First-principles data

Within r2SCAN+D3(BJ), BiSbSe2Te [P21/m] (at 3 GPa) is found to have a volume of 28 Å³ per atom.

Within r2SCAN, Sc2HfTe4 [Cmmm, No. 65] is found to have a lowest optical phonon at the zone centre (negative if imaginary) of 38.53 cm⁻¹.

Mn2Fe2HfZrSi4 [C222, No. 21] (+3.6% shear strain between [010] and [001]) was studied in r2SCAN, where its density of states within about 0.2 eV of the Fermi level equals 0.408 states/eV per atom, its spin polarisation near the Fermi level equals 25.53 %, its largest spin moment on one atom equals 2.816 μB, its energy relative to the unstrained cell equals 5.642 meV/atom and its shear stress equals 3.607 GPa.

Ba4HfGe3O12 [P4/mmm, No. 123] was studied in DD-RSH-CAM, where its calculated band gap equals 4.6 eV.

Zr2As [I4/mmm, No. 139] was studied in r2SCAN, where its lowest optical phonon at the zone centre (negative if imaginary) equals 94.19 cm⁻¹.

Au3Cu5 [Cmmm, No. 65] (at 6 GPa) was studied in r2SCAN, where its calculated band gap equals 0.0 eV.

CsRbLi2Se2 [P4mm, No. 99] was studied in PBEsol, where its volume equals 27 Å³ per atom.

Nb2V3Al [R-3m, No. 166] (-2.4% biaxial strain in the (11-20) plane) was studied in HSE12s, where its density of states within about 0.2 eV of the Fermi level equals 0.800 states/eV per atom, its energy relative to the unstrained cell equals 15.28 meV/atom and its mean in-plane stress, positive in tension equals -7.240 GPa.

Within Stillinger-Weber (force field), Cd4SSeTe2 [R3m, No. 160] (+1% biaxial strain in the (0001) plane) is found to have a lowest optical phonon at the zone centre (negative if imaginary) of 41.79 cm⁻¹.

ordered RuAl0.75In2.25 [P1, No. 1] (-1.2% biaxial strain in the (001) plane) was studied in SevenNet-l3i5 (machine-learned potential), where its volume equals 21 Å³ per atom.

Within PBEsol, Mg3BN3 [P4/mmm, No. 123] is found to have a bulk modulus of 121 GPa.

Within PBEsol, Pt2Pd2CoNi3 [C2/m] is found to have a density of states within about 0.4 eV of the Fermi level of 1.405 states/eV per atom, a spin polarisation near the Fermi level of -53.53 %, a shear modulus (Hill average) of 97.69 GPa, a Young's modulus (Hill average) of 256.9 GPa, a highest zone-centre vibration of the computed cell of 272.4 cm⁻¹ and a largest spin moment on one atom of 1.968 μB.

Ag8Ge [I4/mmm] was studied in r2SCAN, where its density of states within about 0.4 eV of the Fermi level equals 0.264 states/eV per atom and its highest zone-centre vibration of the computed cell equals 142.6 cm⁻¹.

InBiTa2O8 [P-1, No. 2] was studied in HSE06, where its volume equals 13 Å³ per atom.

BePb3STe3 [R3m, No. 160] was studied in r2SCAN0, where its calculated smallest direct gap equals 2.242 eV.

Within PBEsol, CaBi2O6 [P-31m, No. 162] is found to have a shear modulus (Hill average) of 40.38 GPa, a Young's modulus (Hill average) of 104.9 GPa, an elastic constant C11 of 188.0 GPa, an elastic constant C12 of 98.48 GPa and an elastic constant C13 of 52.62 GPa.

AlB2-type CrB2 (+1.5% biaxial strain in the (11-20) plane) was studied in r2SCAN, where its calculated band gap equals 0.0 eV. In experiments on unstrained CrB2 (P6/mmm), the band gap is 0 eV (a metal, no gap).

Nd2AuZnSi2 [P-6m2, No. 187] (at 2 GPa) was studied in r2SCAN, where its net moment equals 1.2 μB per atom.

Fr6Se2IBr [P-6m2, No. 187] (+2% biaxial strain in the (0001) plane, other dimensions held) was studied in HSE06, where its calculated band gap equals 2.0 eV.

SrCdAl4 [Cmmm, No. 65] was studied in BEEF-vdW, where its volume equals 23 Å³ per atom.

Ba2BiNbO6 [R-3, No. 148] (-1% biaxial strain in the (0001) plane) was studied in PBEsol (remark: without LO-TO splitting), where its top optical phonon equals 752 cm⁻¹.

Tl2AgIrCl6 [P-3m1, No. 164] was studied in LDA (remark: doubtful: it includes the strain energy of another functional's geometry), where its energy of formation equals -0.8 eV per atom.

BeTe [F-43m] (+2.25% shear strain between [110] and [001]) was studied in r2SCAN, where its calculated band gap equals 2.3 eV. In the lab, unstrained BeTe (zinc blende, F-43m) shows a band gap of 2.8 eV (300 K, indirect, optical reflection).

Ga2AlP2As [I-4m2, No. 119] was studied in r2SCAN, where its hole mass (harmonic mean over directions) equals 0.249 m_e.

NaAu [Fm-3m, No. 225] was studied in HSE06, where its calculated band gap equals 1.4 eV.

Within PBEsol, IrRhP2S2 [P21] (remark: doubtful) is found to have a hole mass (harmonic mean over directions) of 0.517 m_e.

Cs2TeCl4Br2 [I4/mmm, No. 139] was studied in RS-DDH, where its calculated band gap equals 3.9 eV.

BaPtSb2 [P2/m, No. 10] was studied in PBEsol, where its energy of formation equals -0.8 eV per atom.

Na3As-type K3As [P6_3/mmc, No. 194] was studied in HSE06, where its calculated smallest direct gap equals 0.717 eV.

Within r2SCAN, NaFeO3 [R-3c, No. 167] (remark: not the ground state; doubtful: the gap is so narrow that the bands may be inverted) is found to have a hole mass (harmonic mean over directions) of 5.086 m_e.

Within r2SCAN+SOC, TlAgSe [P4/nmm, No. 129] (on the lattice of KAgSe) is found to have a calculated smallest direct gap of 0.947 eV.

Sn2ZrF8 [C2/m, No. 12] (+2.4% biaxial strain in the (001) plane) was studied in rVV10, where its calculated smallest direct gap equals 4.041 eV.